DFT results

At the ωB97M-V//ωB97X-D3(BJ) level, gaseous AlMe2(OPh) (name: dimethyl(phenoxo)aluminium) shows an Al 3p AO contribution to the excess-electron MO (optimized anion) of 47 %, an Al 3s AO contribution to the excess-electron MO (optimized anion) of 20 %, a C 2p AO contribution to the excess-electron MO (optimized anion) of 8 %, a H 1s AO contribution to the excess-electron MO (optimized anion) of 6 %, a fraction of the relaxed anion's excess-electron orbital outside the occupied free-atom shells of 13 % and a root-mean-square radius of the excess electron's orbital at the optimized anion geometry of 2.4 angstrom. According to ωB97M-V//ωB97X-D3(BJ), gaseous Al(NEtMe)3 (name: tris(ethylmethylamido)aluminium) (remark: the ion is at best metastable) has an Al 3p AO contribution to the excess-electron MO (optimized anion) of 51 %, an Al 3s AO contribution to the excess-electron MO (optimized anion) of 20 %, a N 2p AO contribution to the excess-electron MO (optimized anion) of 12 %, a fraction of the relaxed anion's excess-electron orbital outside the occupied free-atom shells of 7 % and a root-mean-square radius of the excess electron's orbital at the optimized anion geometry of 2.3 angstrom. According to ωB97M-V//ωB97X-D3(BJ), gaseous AlH2(NHtBu) (name: (tert-butylamido)dihydridoaluminium) (remark: the ion is at best metastable) has an Al 3p AO contribution to the excess-electron MO (optimized anion) of 63 %, an Al 3s AO contribution to the excess-electron MO (optimized anion) of 12 %, a N 2p AO contribution to the excess-electron MO (optimized anion) of 8 %, a H 1s AO contribution to the excess-electron MO (optimized anion) of 6 %, a fraction of the relaxed anion's excess-electron orbital outside the occupied free-atom shells of 8 % and a root-mean-square radius of the excess electron's orbital at the optimized anion geometry of 2.4 angstrom. At the ωB97M-V//ωB97X-D3(BJ) level, gaseous AlH(OSiH3) (name: hydrido(siloxo)aluminium) shows an Al 3p AO contribution to the excess-electron MO (optimized anion) of 43 %, an Al 3s AO contribution to the excess-electron MO (optimized anion) of 34 %, a H 1s AO contribution to the excess-electron MO (optimized anion) of 16 % and a root-mean-square radius of the excess electron's orbital at the optimized anion geometry of 2.0 angstrom. According to ωB97M-V//ωB97X-D3(BJ), gaseous AlH2(PH3) (name: dihydrido(phosphine)aluminium) has an Al 3p AO contribution to the excess-electron MO (optimized anion) of 54 %, an Al 3s AO contribution to the excess-electron MO (optimized anion) of 26 %, a H 1s AO contribution to the excess-electron MO (optimized anion) of 12 %, a fraction of the relaxed anion's excess-electron orbital outside the occupied free-atom shells of 4 % and a root-mean-square radius of the excess electron's orbital at the optimized anion geometry of 2.2 angstrom. According to ωB97M-V//ωB97X-D3(BJ), gaseous AlH(NMe2) (name: (dimethylamido)hydridoaluminium) has an Al 3p AO contribution to the excess-electron MO (optimized anion) of 49 %, an Al 3s AO contribution to the excess-electron MO (optimized anion) of 33 %, a H 1s AO contribution to the excess-electron MO (optimized anion) of 11 % and a root-mean-square radius of the excess electron's orbital at the optimized anion geometry of 2.0 angstrom. At the ωB97M-V//ωB97X-D3(BJ) level, gaseous AlH(NiPr2) (name: (diisopropylamido)hydridoaluminium) shows an Al 3p AO contribution to the excess-electron MO (optimized anion) of 49 %, an Al 3s AO contribution to the excess-electron MO (optimized anion) of 33 %, a H 1s AO contribution to the excess-electron MO (optimized anion) of 11 % and a root-mean-square radius of the excess electron's orbital at the optimized anion geometry of 2.0 angstrom. At the ωB97M-V//ωB97X-D3(BJ) level, gaseous Al(NCO)3 (name: tris(isocyanato)aluminium) shows an Al 3p AO contribution to the excess-electron MO (optimized anion) of 40 %, an Al 3s AO contribution to the excess-electron MO (optimized anion) of 34 %, a N 2p AO contribution to the excess-electron MO (optimized anion) of 6 %, a C 2p AO contribution to the excess-electron MO (optimized anion) of 5 %, an O 2p AO contribution to the excess-electron MO (optimized anion) of 4 % and a fraction of the relaxed anion's excess-electron orbital outside the occupied free-atom shells of 6 %. According to ωB97M-V//ωB97X-D3(BJ), gaseous AlMe2(NHtBu) (name: (tert-butylamido)dimethylaluminium) (remark: the ion is at best metastable) has an Al 3p AO contribution to the excess-electron MO (optimized anion) of 40 %, an Al 3s AO contribution to the excess-electron MO (optimized anion) of 15 %, a H 1s AO contribution to the excess-electron MO (optimized anion) of 7 %, a N 2p AO contribution to the excess-electron MO (optimized anion) of 5 %, a C 2s AO contribution to the excess-electron MO (optimized anion) of 5 % and a C 2p AO contribution to the excess-electron MO (optimized anion) of 4 %. At the ωB97M-V//ωB97X-D3(BJ) level, gaseous Al(iPr)2 (name: diisopropylaluminium) shows an Al 3p AO contribution to the excess-electron MO (optimized anion) of 43 %, an Al 3s AO contribution to the excess-electron MO (optimized anion) of 29 %, a C 2p AO contribution to the excess-electron MO (optimized anion) of 14 %, a H 1s AO contribution to the excess-electron MO (optimized anion) of 5 %, a fraction of the relaxed anion's excess-electron orbital outside the occupied free-atom shells of 6 % and a root-mean-square radius of the excess electron's orbital at the optimized anion geometry of 2.2 angstrom. According to ωB97M-V//ωB97X-D3(BJ), gaseous AlMe(nBu) (name: butyl(methyl)aluminium) has an Al 3p AO contribution to the excess-electron MO (optimized anion) of 38 %, an Al 3s AO contribution to the excess-electron MO (optimized anion) of 32 %, a C 2p AO contribution to the excess-electron MO (optimized anion) of 12 %, a H 1s AO contribution to the excess-electron MO (optimized anion) of 6 %, a C 2s AO contribution to the excess-electron MO (optimized anion) of 4 % and a fraction of the relaxed anion's excess-electron orbital outside the occupied free-atom shells of 9 %. According to ωB97M-V//ωB97X-D3(BJ), gaseous AlHI (name: hydridoiodoaluminium) has an Al 3p AO contribution to the excess-electron MO (optimized anion) of 36 %, an Al 3s AO contribution to the excess-electron MO (optimized anion) of 34 %, a H 1s AO contribution to the excess-electron MO (optimized anion) of 13 %, an I 5p AO contribution to the excess-electron MO (optimized anion) of 13 %, a fraction of the relaxed anion's excess-electron orbital outside the occupied free-atom shells of 4 % and a root-mean-square radius of the excess electron's orbital at the optimized anion geometry of 2.1 angstrom.